First-principles data

Mo(cyclo[CCHCHCHCH])Cp adsorbed on Mo(111) | rev-vdW-DF2 (remark: this method missed its lab check) | energy of formation from Mo(s), CH4(g) and H2(g): 7.93 eV
interstitial O in amorphous InGaZnO4 (cooled at 3 K/ps), at a site where it rests at charge 0 as a peroxide ion, with O bonded to Ga at 1.89 Å, Zn at 2.01 Å, Ga at 2.27 Å, and O bonded to Ga at 1.96 Å, Zn at 2.26 Å, Fermi level at the conduction band minimum, against ½O2 | HISS (remark: a learned potential made the glass; not checked against measurements, and a related check on crystals missed; one site in one model) | energy required to form the defect in charge state 0: 1.23 eV | energy required to form the defect in charge state -2: -1.84 eV
Rh(C2H4)Cp adsorbed on Rh(211) | optB88-vdW//rev-vdW-DF2 (remark: the same calculation in rev-vdW-DF2 missed its lab check) | energy of formation from Rh(s), CH4(g) and H2(g): 5.30 eV
Ru(CH3C(CH)CHC(CH2)CH3) adsorbed on Ru(10-15) | r2SCAN+rVV10//rev-vdW-DF2 (remark: the same calculation in rev-vdW-DF2 missed its lab check) | energy of formation from Ru(s), CH4(g) and H2(g): 4.40 eV